orthorhombic Pd2GeSb (Pmc2_1, #26) | SOGGA11 | volume: 19 Å³/atom